* amorphous oxide of Ga and Zn in the atomic ratio 5:1, Ga atom (bonded to 4 O; to 5 O without the defect; 3.95 Å from the defect) at an O vacancy (charge 0; the missing O was bonded to 2 Ga and 1 Zn; nearest metals Ga at 1.3 Å, Zn at 1.8 Å, Ga at 2.4 Å, Ga at 2.9 Å and Zn at 3.5 Å): HSE06 on r2SCAN geometries (remark: such values missed their lab check; a learned potential made the glass) ⁷¹Ga C_Q 38.1 MHz
* amorphous In-Ga oxide (In:Ga = 1:5), Ga atom (bonded to 4 O; to 5 O without the defect; 3.81 Å from the defect) at an O vacancy holding one H (charge +1; as H on metal; the missing O was bonded to 3 Ga; nearest metals Ga at 2.0 Å, Ga at 2.1 Å, Ga at 2.2 Å, In at 3.5 Å and In at 3.7 Å): DFT (r2SCAN) (remark: such values missed their lab check; a learned potential made the glass) ⁷¹Ga C_Q 28.6 MHz, electric field gradient asymmetry parameter 0.31
* amorphous oxide of Ga and Zn in the atomic ratio 2:1, Ga atom (bonded to 4 O; 3.16 Å from the defect) at interstitial H (charge -1; as a hydroxyl; nearest metals Zn at 2.3 Å, Ga at 2.4 Å, Zn at 2.9 Å, Ga at 2.9 Å and Ga at 3.1 Å): HSE06 on r2SCAN geometries (remark: such values missed their lab check; a learned potential made the glass; metals trap two of the electrons; includes a lasting rearrangement of the glass) ⁷¹Ga C_Q -11.7 MHz
* amorphous oxide with a metal composition of In:Ga:Zn = 1:4:1, Ga atom (bonded to 4 O; 3.75 Å from the defect) at interstitial H (charge -1; as a hydroxyl; nearest metals Ga at 2.4 Å, Zn at 2.5 Å, Ga at 2.8 Å, In at 2.8 Å and Zn at 3.0 Å): DFT (r2SCAN) (remark: such values missed their lab check; a learned potential made the glass; metals trap two of the electrons, and in HSE06 such forms are almost never as stable as charge +1) ⁷¹Ga C_Q 27.4 MHz, electric field gradient asymmetry parameter 0.28
* amorphous oxide of In and Ga in the atomic ratio 1:2, Ga atom (bonded to 5 O; 2.49 Å from the defect) at interstitial H (charge +1; as a hydroxyl; nearest metals Ga at 2.5 Å, In at 2.6 Å, Ga at 2.6 Å, In at 2.7 Å and In at 2.9 Å): DFT (r2SCAN) (remark: such values missed their lab check; a learned potential made the glass) ⁷¹Ga C_Q -13.7 MHz, electric field gradient asymmetry parameter 0.64
* amorphous oxide with a metal composition of In:Ga:Zn = 3:2:1, Ga atom (bonded to 4 O; 3.35 Å from the defect) at an O vacancy (charge 0; the missing O was bonded to 2 In and 1 Ga; nearest metals In at 1.7 Å, In at 1.9 Å, Ga at 2.6 Å, Ga at 3.1 Å and Ga at 3.4 Å): HSE06 on r2SCAN geometries (remark: such values missed their lab check; a learned potential made the glass) ⁷¹Ga C_Q -23.8 MHz
* amorphous In-Ga oxide (In:Ga = 1:1), Ga atom (bonded to 4 O at 1.85 to 1.89 Å), defect-free, quenched sample 6: LAK on r2SCAN geometries (remark: such values missed their lab check; a learned potential made the glass) ⁷¹Ga C_Q -6.5 MHz
* amorphous oxide with a metal composition of In:Ga:Zn = 2:3:1, Ga atom (bonded to 4 O at 1.84 to 1.95 Å), pristine, quenched model 6: LAK on r2SCAN geometries (remark: such values missed their lab check; a learned potential made the glass) ⁷¹Ga C_Q 17.4 MHz